Computed values

Calculations on CoPd5 (C2/m, monoclinic) with MACE-MPA-0 (machine-learned potential) yield a polycrystalline shear modulus in the Voigt-Reuss-Hill approximation of 55.83 GPa, an aggregate Young's modulus Y (VRH) of 149.5 GPa, a ν (Hill average) of 0.339, a speed of sound (longitudinal, polycrystalline) of 4.561 km/s, a transverse acoustic velocity vT in polycrystalline form of 2.253 km/s and a Debye temperature from elastic wave velocities of 306.2 K.
With SevenNet-l3i5 (machine-learned potential), we obtain for ScNi4Cu (F-43m, cubic) a polycrystalline shear modulus in the Voigt-Reuss-Hill approximation of 75.83 GPa, an aggregate Young's modulus Y (VRH) of 201.6 GPa, an elastic constant C11 of 274.6 GPa, an elastic constant C12 of 157.9 GPa, an elastic constant C44 of 90.35 GPa and a ν (Hill average) of 0.329.
Calculations on Cd3HgSeS3 (Ima2) with Stillinger-Weber (force field) yield a polycrystalline shear modulus in the Voigt-Reuss-Hill approximation of 34.26 GPa, an aggregate Young's modulus Y (VRH) of 86.41 GPa, a highest phonon frequency at q = 0 for the cell used in the calculation of 367.4 cm-1, a total-energy difference E − E(ordered Amm2) of -3.069 meV/atom, a ν (Hill average) of 0.261 and a speed of sound (longitudinal, polycrystalline) of 4.281 km/s.
With SevenNet-l3i5 (machine-learned potential), we obtain for Eu2HgSeTe2 (I4/mmm, tetragonal) a polycrystalline shear modulus in the Voigt-Reuss-Hill approximation of 14.79 GPa, an aggregate Young's modulus Y (VRH) of 38.65 GPa, an elastic constant C11 of 49.76 GPa, an elastic constant C12 of 25.24 GPa, an elastic constant C13 of 19.90 GPa and an elastic constant C33 of 73.30 GPa.
With PET-OMAD-S (machine-learned potential), we obtain for ZrTa3Pt2Ge4 (P-1) a polycrystalline shear modulus in the Voigt-Reuss-Hill approximation of 32.57 GPa, an aggregate Young's modulus Y (VRH) of 91.88 GPa, a highest phonon frequency at q = 0 for the cell used in the calculation of 287.5 cm-1, a total-energy difference E − E(ordered Cm) of -3.593 meV/atom, a ν (Hill average) of 0.410 and a speed of sound (longitudinal, polycrystalline) of 4.029 km/s.
With PET-OMat-S (machine-learned potential), we obtain for KHfTe2 (R3m, rhombohedral) a polycrystalline shear modulus in the Voigt-Reuss-Hill approximation of 18.11 GPa, an aggregate Young's modulus Y (VRH) of 45.89 GPa, an elastic constant C11 of 54.82 GPa, an elastic constant C12 of 17.53 GPa, an elastic constant C13 of 23.31 GPa and an elastic constant C33 of 58.08 GPa.
Calculations on NiMg3 (Pm-3m, cubic) with PET-OMat-S (machine-learned potential) yield a polycrystalline shear modulus in the Voigt-Reuss-Hill approximation of 26.59 GPa, an aggregate Young's modulus Y (VRH) of 69.71 GPa, an elastic constant C11 of 72.43 GPa, an elastic constant C12 of 55.90 GPa, an elastic constant C44 of 55.01 GPa and a ν (Hill average) of 0.311.
Calculations on Ag2CuGeSe2Te2 (P1, triclinic) with PET-MAD-S 1.6 (machine-learned potential) yield a polycrystalline shear modulus in the Voigt-Reuss-Hill approximation of 7.88 GPa, an aggregate Young's modulus Y (VRH) of 21.47 GPa, a ν (Hill average) of 0.363, a speed of sound (longitudinal, polycrystalline) of 2.502 km/s, a transverse acoustic velocity vT in polycrystalline form of 1.161 km/s and a Debye temperature from elastic wave velocities of 129.5 K.
With HSE, we obtain for LaLi5 (F-43m) a polycrystalline shear modulus in the Voigt-Reuss-Hill approximation of 8.62 GPa, an aggregate Young's modulus Y (VRH) of 22.24 GPa, an elastic constant C11 of 28.64 GPa, an elastic constant C12 of 12.18 GPa, an elastic constant C44 of 8.89 GPa and a ν (Hill average) of 0.290.
With PET-OMat-S (machine-learned potential), we obtain for Rh4Pd5 (I4/mmm, tetragonal) a polycrystalline shear modulus in the Voigt-Reuss-Hill approximation of 73.67 GPa, an aggregate Young's modulus Y (VRH) of 196.2 GPa, an elastic constant C11 of 302.2 GPa, an elastic constant C12 of 118.2 GPa, an elastic constant C13 of 162.9 GPa and an elastic constant C33 of 258.9 GPa.
With PET-OMat-S (machine-learned potential), we obtain for Zr4NiPdP2 (Pm, monoclinic) a polycrystalline shear modulus in the Voigt-Reuss-Hill approximation of 67.27 GPa, an aggregate Young's modulus Y (VRH) of 174.6 GPa, a ν (Hill average) of 0.298, a speed of sound (longitudinal, polycrystalline) of 5.765 km/s, a transverse acoustic velocity vT in polycrystalline form of 3.095 km/s and a Debye temperature from elastic wave velocities of 396.3 K.
Calculations on AuSn (P4/mmm, tetragonal) with PET-MAD-S 1.6 (machine-learned potential) (remark: doubtful) yield a polycrystalline shear modulus in the Voigt-Reuss-Hill approximation of 3.79 GPa, an aggregate Young's modulus Y (VRH) of 11.19 GPa, an elastic constant C11 of 80.43 GPa, an elastic constant C12 of 77.67 GPa, an elastic constant C13 of 77.64 GPa and an elastic constant C33 of 80.29 GPa. In the lab, AuSn (δ, P63/mmc) shows a Young's modulus of 71 GPa (bulk specimen, resonance).
Calculations on CaHgAs (C2/m, monoclinic) with PBEsol+D3 yield a polycrystalline shear modulus in the Voigt-Reuss-Hill approximation of 20.51 GPa, an aggregate Young's modulus Y (VRH) of 55.79 GPa, a ν (Hill average) of 0.360, a speed of sound (longitudinal, polycrystalline) of 3.560 km/s, a transverse acoustic velocity vT in polycrystalline form of 1.666 km/s and a Debye temperature from elastic wave velocities of 194.6 K.
Calculations on ScCoBC (Pm) (Pm order with 100% unlike pairs) with MACE-MPA-0 (machine-learned potential) yield a polycrystalline shear modulus in the Voigt-Reuss-Hill approximation of 87.58 GPa, an aggregate Young's modulus Y (VRH) of 221.0 GPa, a total-energy difference E − E(ordered Pmm2) of -65.63 meV/atom, a ν (Hill average) of 0.262, a speed of sound (longitudinal, polycrystalline) of 7.493 km/s and a transverse acoustic velocity vT in polycrystalline form of 4.256 km/s.
With r²SCAN, we obtain for Ba2CaS3 (P-3m1) a polycrystalline shear modulus in the Voigt-Reuss-Hill approximation of 28.75 GPa, an aggregate Young's modulus Y (VRH) of 72.10 GPa, an elastic constant C11 of 81.72 GPa, an elastic constant C12 of 28.23 GPa and an elastic constant C13 of 34.25 GPa.
Calculations on Ti5WFe4 (P4/mmm, tetragonal) (at 4 GPa) with MACE-MPA-0 (machine-learned potential) yield a polycrystalline shear modulus in the Voigt-Reuss-Hill approximation of 80.74 GPa, an aggregate Young's modulus Y (VRH) of 214.1 GPa, an elastic constant C11 of 313.6 GPa, an elastic constant C12 of 135.3 GPa, an elastic constant C13 of 148.6 GPa and an elastic constant C33 of 353.7 GPa.